Relaxed structures from a DFT study of these cases:
- a Si dangling bond (backed by three Si, a centre of the Pb family) with N in place of the Si near the interface of Si2N2O on Si(001)
- a Si dangling bond (backed by three Si, a centre of the Pb family) near the interface of Si2N2O on Si(001)

They can include metastable forms and reference structures, such as a clean host or a free molecule. Learned potentials proposed many of the starting structures, and made any amorphous part.

A periodic cell (H7N51O25Si160, charge +2), relaxed in HSE06:
243
Lattice="11.5491 0 0 0 11.5491 0 -0.0578 0.2343 28.0609" pbc="T T T"
O 7.369 7.487 0.094
N 11.337 0.214 0.166
N 3.524 3.311 0.382
Si 9.516 3.896 0.729
Si 6.564 11.481 0.672
Si 1.388 0.317 0.902
Si 5.12 3.681 0.944
Si 5.915 7.628 0.875
Si 1.365 7.748 0.916
Si 9.711 0.088 0.976
Si 10.473 7.798 1.018
Si 2.098 4 1.158
Si 5.821 1.794 2.129
Si 9.616 5.857 2.098
Si 5.967 9.645 2.106
Si 1.887 9.793 2.053
Si 5.589 5.706 2.197
Si 9.524 2.047 2.258
Si 9.75 9.673 2.265
Si 1.67 2.069 2.424
Si 1.916 5.966 2.378
Si 3.89 9.755 3.383
Si 3.803 1.906 3.496
Si 7.632 5.808 3.47
Si 7.622 1.984 3.612
Si 11.463 5.771 3.61
Si 7.776 9.62 3.589
Si 0.08 9.745 3.628
Si 3.822 5.927 3.699
Si 11.351 2.038 3.751
Si 3.81 3.877 4.876
Si 7.64 3.932 4.922
Si 7.652 7.706 4.932
Si 11.503 7.764 4.925
Si 3.842 7.899 4.924
Si 3.803 11.588 4.899
Si 7.671 11.579 4.936
Si 11.485 0.073 5.023
Si 11.447 3.944 5.059
Si 1.894 0.075 6.305
Si 5.719 0.061 6.281
Si 1.898 3.898 6.276
Si 5.702 3.932 6.277
Si 1.892 7.79 6.276
Si 5.731 7.81 6.323
Si 9.573 7.753 6.31
Si 9.512 3.936 6.352
Si 9.551 11.597 6.351
Si 5.696 2.004 7.646
Si 1.887 5.834 7.613
Si 1.867 2.003 7.658
Si 9.537 1.998 7.682
Si 5.679 5.847 7.657
Si 9.542 5.844 7.7
Si 1.846 9.703 7.664
Si 5.702 9.732 7.701
Si 9.534 9.679 7.7
Si 3.763 2.023 9.028
Si 7.607 2.009 9.027
Si 11.481 2.008 9.013
Si 3.753 5.832 9.028
Si 7.6 5.843 9.035
Si 11.511 5.808 8.992
Si 11.483 9.696 9.038
Si 3.751 9.727 9.056
Si 7.612 9.733 9.07
Si 11.498 7.726 10.337
Si 3.689 0.138 10.423
Si 7.606 0.13 10.43
Si 11.469 0.101 10.38
Si 3.712 3.922 10.431
Si 7.6 3.912 10.415
Si 11.483 3.911 10.409
Si 3.723 7.76 10.363
Si 7.59 7.775 10.366
Si 9.558 7.743 11.647
Si 5.633 0.133 11.739
Si 5.65 7.757 11.69
Si 9.569 0.119 11.752
Si 1.766 0.174 11.843
Si 5.651 3.904 11.763
Si 9.546 3.903 11.767
Si 1.822 7.757 11.757
Si 1.8 3.916 11.864
Si 5.583 9.706 12.968
Si 9.576 9.663 12.969
Si 5.624 5.839 13.075
Si 9.531 5.869 13.057
Si 1.757 9.714 13.058
Si 5.544 2.033 13.198
Si 9.624 2.01 13.193
Si 1.803 5.872 13.195
Si 1.718 2.065 13.369
Si 7.577 9.608 14.139
Si 7.616 1.846 14.379
Si 7.6 5.839 14.401
Si 3.687 9.72 14.351
Si 11.401 9.775 14.445
Si 3.776 5.814 14.528
Si 11.363 5.991 14.505
Si 3.682 2.003 14.724
Si 11.342 2.18 14.885
Si 7.329 3.815 15.515
Si 7.366 7.824 15.632
Si 7.577 11.383 15.59
Si 3.651 7.824 15.718
Si 11.31 7.917 15.89
Si 3.73 11.462 15.916
Si 11.41 11.554 15.982
Si 3.741 4.011 16.084
Si 11.311 4.424 16.232
Si 5.775 10.738 16.911
Si 9.179 8.325 16.976
Si 1.785 7.878 17.138
Si 5.508 8.242 17.058
Si 9.35 11.284 17.124
Si 5.806 3.664 17.268
Si 1.807 11.125 17.307
Si 1.8 4.665 17.379
N 10.255 5.079 17.449
O 9.287 1.167 17.949
N 1.901 9.457 18.007
N 9.051 9.752 18.026
N 1.79 6.324 18.086
N 6.108 2.226 18.277
H 7.891 6.731 18.299
O 5.441 7.275 18.419
O 1.571 3.51 18.532
Si 10.171 6.291 18.496
N 8.704 7.316 18.501
N 1.983 0.669 18.644
N 6.377 4.731 18.575
Si 6.183 0.522 18.744
Si 5.563 5.988 19.44
Si 8.905 1.52 19.473
Si 1.801 2.214 19.462
Si 6.729 3.305 19.489
Si 8.392 8.952 19.451
N 4.915 11.202 19.627
Si 3.37 0.337 19.743
Si 1.278 6.548 19.742
N 11.148 7.011 19.652
Si 1.699 9.459 19.718
N 7.563 0.503 19.843
N 8.329 3.076 19.942
O 6.884 9.355 19.888
N 3.452 2.046 19.983
N 4.194 5.141 20.032
O 0.105 9.619 20.037
O 10.197 1.201 20.392
N 2.177 7.928 20.376
N 2.565 10.623 20.625
Si 4.205 3.399 20.69
Si 10.907 8.366 20.737
O 5.807 3.151 20.829
N 1.437 5.301 20.825
O 6.415 6.513 20.767
Si 5.583 9.998 20.763
N 9.257 8.679 20.889
N 0.885 2.487 20.963
Si 3.094 5.458 21.296
N 4.808 8.568 21.425
Si 7.573 0.326 21.564
Si 10.908 2.065 21.583
Si 8.501 3.264 21.684
O 10.11 3.492 21.778
Si 1.428 3.879 21.835
Si 3.16 8.136 21.842
N 3.15 3.863 21.905
N 6.113 11.127 21.985
Si 5.996 7.419 22.091
H 7.755 4.42 22.153
O 0.005 8.142 22.19
Si 2.492 10.78 22.305
N 8.809 10.946 22.269
N 8.122 1.744 22.447
N 3.127 6.588 22.541
Si 8.742 9.266 22.463
O 3.696 0.192 22.675
N 7.232 8.464 22.724
O 1.15 11.425 22.86
N 2.67 9.263 23.013
Si 5.203 0.331 23.218
N 10.812 1.401 23.189
Si 9.211 0.685 23.38
N 5.222 2.043 23.389
N 5.448 6.361 23.444
H 6.098 2.536 23.493
N 0.86 4.255 23.451
H 6.852 8.802 23.607
Si 11.14 8.046 23.766
Si 0.867 1.089 23.899
O 7.998 6.038 23.871
N 9.785 9.114 23.889
N 2.242 2.139 23.964
Si 3.838 5.973 24.019
N 10.571 6.48 23.966
Si 3.913 2.602 24.315
Si 11.359 5.081 24.439
N 3.542 4.317 24.463
Si 6.579 5.954 24.618
Si 1.935 3.691 24.711
Si 2.229 9.347 24.667
Si 9.248 5.919 24.849
N 0.927 8.189 24.841
N 5.441 11.348 24.81
N 8.564 11.553 24.864
N 9.918 4.336 25.031
H 1.775 10.674 24.957
H 5.231 10.407 25.112
O 6.585 4.466 25.25
Si 9.245 10.024 25.262
N 3.26 6.797 25.419
O 0.597 0.712 25.451
O 6.471 7.114 25.759
O 3.473 9.305 25.77
N 0.745 5.491 25.868
Si 1.561 6.96 25.881
N 4.153 2.061 25.978
Si 5.446 0.963 26.073
N 6.893 1.939 26.126
O 8.124 9.172 26.079
N 9.819 1.721 26.307
O 8.938 6.666 26.255
O 10.448 10.481 26.259
Si 8.285 0.964 26.35
N 1.665 3.213 26.357
Si 11.004 0.467 26.54
Si 9.793 3.413 26.458
Si 6.906 3.601 26.612
Si 7.728 7.7 26.603
Si 3.572 7.95 26.676
Si 2.97 2.409 27.168
Si 0.828 4.392 27.276
N 8.401 3.859 27.371
N 2.007 7.654 27.401
O 5.473 11.652 27.459
O 5.816 4.188 27.606
N 10.813 3.969 27.708
O 4.735 8.017 27.75
H 10.008 8.179 27.67
O 2.426 0.995 27.812
N 8.161 0.276 27.988

A periodic cell (H7N51O25Si160), relaxed in HSE06:
243
Lattice="11.5491 0 0 0 11.5491 0 -0.0578 0.2343 28.0609" pbc="T T T"
O 7.353 7.496 0.088
N 11.331 0.222 0.16
N 3.513 3.321 0.368
Si 9.51 3.906 0.723
Si 6.553 11.493 0.665
Si 1.382 0.33 0.889
Si 5.107 3.688 0.94
Si 5.895 7.634 0.857
Si 1.363 7.759 0.903
Si 9.706 0.098 0.97
Si 10.474 7.806 1.01
Si 2.087 4.013 1.139
Si 1.889 9.803 2.04
Si 5.819 1.803 2.123
Si 9.621 5.866 2.091
Si 5.961 9.651 2.093
Si 5.585 5.715 2.189
Si 9.527 2.057 2.251
Si 9.753 9.682 2.256
Si 1.671 2.082 2.411
Si 1.919 5.976 2.365
Si 3.892 9.762 3.377
Si 3.803 1.915 3.49
Si 7.637 5.818 3.456
Si 7.627 1.991 3.602
Si 11.471 5.778 3.602
Si 7.778 9.624 3.574
Si 0.086 9.751 3.62
Si 11.358 2.044 3.744
Si 3.822 5.935 3.692
Si 3.815 0.046 4.891
Si 3.822 3.885 4.869
Si 7.659 3.942 4.906
Si 7.666 7.712 4.923
Si 11.519 7.769 4.92
Si 3.853 7.904 4.919
Si 7.684 11.583 4.923
Si 11.501 0.079 5.017
Si 11.465 3.95 5.052
Si 1.911 0.078 6.303
Si 5.737 0.066 6.269
Si 1.915 3.901 6.272
Si 5.726 3.945 6.257
Si 9.53 3.943 6.343
Si 1.908 7.793 6.276
Si 5.747 7.814 6.314
Si 9.589 7.756 6.304
Si 9.566 11.601 6.342
Si 5.736 2.018 7.62
Si 1.914 5.834 7.615
Si 5.708 5.849 7.65
Si 1.899 2.006 7.657
Si 9.563 2.003 7.672
Si 9.567 5.847 7.696
Si 1.872 9.706 7.662
Si 5.728 9.735 7.689
Si 9.557 9.683 7.694
Si 3.818 2.038 9.004
Si 7.636 2.017 9.018
Si 11.507 2.01 9.006
Si -0.012 5.807 8.991
Si 3.789 5.828 9.026
Si 7.627 5.844 9.034
Si 3.783 9.729 9.049
Si 11.508 9.699 9.033
Si 7.636 9.735 9.063
Si -0.02 7.728 10.332
Si 7.64 0.135 10.417
Si 11.503 0.105 10.375
Si 3.768 0.156 10.391
Si 3.763 3.917 10.434
Si 7.637 3.912 10.418
Si 11.516 3.907 10.412
Si 3.769 7.758 10.355
Si 7.622 7.777 10.364
Si 9.591 7.745 11.643
Si 9.594 0.119 11.745
Si 5.688 7.747 11.697
Si 1.866 7.758 11.74
Si 5.687 0.122 11.751
Si 1.848 0.221 11.777
Si 5.698 3.896 11.781
Si 9.582 3.899 11.776
Si 1.845 3.908 11.857
Si 5.669 9.688 12.987
Si 9.618 9.667 12.963
Si 1.879 9.771 12.957
Si 5.686 5.833 13.097
Si 9.569 5.871 13.058
Si 5.602 2.015 13.218
Si 9.655 1.998 13.203
Si 1.847 5.863 13.179
Si 1.74 2.058 13.368
Si 7.647 9.524 14.195
Si 3.749 9.707 14.336
Si -0.007 9.883 14.294
Si 7.663 1.825 14.424
Si 7.652 5.839 14.432
Si 3.815 5.813 14.52
Si 11.415 6.008 14.486
Si 3.711 1.987 14.714
Si 11.357 2.202 14.906
Si 7.419 3.813 15.578
Si 7.63 11.328 15.604
Si 3.762 7.82 15.724
Si -0.019 8.054 15.666
Si 7.598 7.766 15.757
Si 3.764 11.441 15.913
Si 11.413 11.537 15.961
Si 3.729 4.001 16.065
Si 11.209 4.523 16.295
Si 9.575 8.258 16.9
Si 5.813 10.685 16.898
Si 1.856 7.886 17.104
Si 5.643 8.18 17.057
Si 9.365 11.12 17.172
Si 5.796 3.638 17.252
Si 1.811 11.116 17.281
Si 1.749 4.687 17.366
N 10.146 5.075 17.479
O 9.304 1.036 17.97
N 1.907 9.462 17.997
N 9.092 9.593 18.047
N 1.77 6.343 18.058
N 6.085 2.184 18.251
Si 9.892 6.519 18.323
O 5.344 7.258 18.417
O 1.568 3.513 18.515
N 1.97 0.669 18.619
N 6.305 4.676 18.579
Si 6.171 0.486 18.722
N 8.368 7.059 19.035
Si 1.778 2.213 19.438
Si 5.537 5.975 19.411
Si 8.882 1.471 19.46
Si 6.685 3.263 19.474
Si 8.332 8.763 19.45
N 11.064 7.041 19.595
N 4.888 11.194 19.605
Si 3.349 0.335 19.721
Si 1.151 6.567 19.691
Si 1.668 9.457 19.704
N 7.524 0.489 19.849
N 8.293 3.033 19.917
H 8.074 6.569 19.875
O 6.853 9.349 19.904
N 3.419 2.041 19.983
N 4.153 5.13 20.004
O 0.094 9.648 20.054
O 10.157 1.179 20.415
N 2.136 7.92 20.355
N 2.547 10.628 20.615
Si 4.164 3.413 20.666
Si 10.865 8.363 20.696
Si 5.561 9.989 20.738
O 5.763 3.127 20.822
N 1.381 5.316 20.785
O 6.312 6.474 20.808
N 0.847 2.489 20.942
N 9.242 8.736 20.925
Si 3.036 5.473 21.241
N 4.762 8.582 21.431
Si 7.529 0.329 21.562
Si 10.877 2.067 21.572
Si 8.47 3.26 21.643
O 10.076 3.49 21.768
Si 1.376 3.904 21.788
Si 3.109 8.133 21.808
N 3.096 3.879 21.877
N 6.064 11.13 21.975
H 7.727 4.429 22.093
Si 5.939 7.437 22.093
O -0.019 8.148 22.171
Si 2.454 10.775 22.288
N 8.748 10.965 22.307
N 8.077 1.761 22.448
N 3.092 6.583 22.514
Si 8.71 9.279 22.454
N 7.192 8.47 22.731
O 3.648 11.721 22.727
O 1.111 11.425 22.849
N 2.619 9.255 22.992
Si 5.17 0.321 23.211
N 10.779 1.415 23.191
Si 9.168 0.708 23.376
N 5.194 2.033 23.384
H 6.065 2.541 23.407
N 0.826 4.261 23.435
N 5.407 6.379 23.459
H 6.797 8.831 23.597
Si 11.112 8.059 23.731
Si 0.833 1.09 23.881
O 7.965 6.041 23.87
N 9.756 9.123 23.894
N 2.216 2.132 23.958
Si 3.798 5.973 23.987
N 10.543 6.49 23.955
Si 3.888 2.604 24.294
N 3.514 4.315 24.443
Si 11.331 5.092 24.424
Si 6.545 5.971 24.615
Si 2.2 9.348 24.642
Si 1.909 3.686 24.674
Si 9.222 5.933 24.835
N 0.891 8.199 24.832
N 5.435 11.354 24.811
N 8.549 11.573 24.88
N 9.891 4.348 25.027
H 1.76 10.676 24.95
H 5.215 10.417 25.119
O 6.559 4.484 25.257
Si 9.228 10.036 25.255
O 0.575 0.719 25.442
N 3.223 6.789 25.404
O 3.454 9.3 25.744
O 6.45 7.13 25.762
N 0.7 5.513 25.867
Si 1.525 6.974 25.864
N 4.138 2.072 25.965
Si 5.434 0.978 26.059
N 6.88 1.956 26.134
O 8.107 9.192 26.091
O 8.918 6.68 26.247
N 9.805 1.737 26.322
N 1.65 3.233 26.338
O 10.426 10.492 26.265
Si 8.272 0.977 26.351
Si 10.987 0.476 26.531
Si 9.777 3.429 26.453
Si 6.893 3.617 26.609
Si 7.713 7.715 26.594
Si 3.551 7.946 26.649
Si 2.955 2.426 27.145
Si 0.812 4.41 27.255
N 8.388 3.875 27.373
N 1.988 7.664 27.387
O 5.46 11.672 27.455
O 5.808 4.205 27.61
N 10.803 3.979 27.703
O 4.71 8.016 27.735
H 10.007 8.18 27.662
O 2.412 1.013 27.796
N 8.15 0.288 27.993
